First-principles data

r2SCAN+rVV10 gives polar orthorhombic (Pca21) ZrO2 with Ca on 3.12% of the cation sites, compensating vacancies on 1.56% of the O sites and uncompensated vacancies on 1.56% of the O sites (stress-free, one quasi-random Zr31CaO62 cell) a volume per cation site of 33.98 Å³ and a mean polar shift of the anions from ideal fluorite positions of 0.277 Å.